MgZn₂SSe₂ (Cmc2₁, orthorhombic)
functional: DFT-PBEsol
hole effective mass m_h* harmonically averaged over directions: 0.394 m0

Au₂CdSiTe₄ (I4̄2m, tetragonal)
functional: PBEsol+D3(BJ)
remark: without LO-TO splitting
highest Γ-point phonon frequency: 345 1/cm

phosphorus pentoxide (P₂O₅) (C2/c, monoclinic)
functional: DFT-PBEsol
calculated electronic band gap: 5.07 eV
experiment: P2O5 (amorphous): optical gap = 8.6 eV (UV absorption edge)

1T-ZrTe2 (P-3m1)
functional: DFT-PBEsol
calculated electronic band gap: 0.00 eV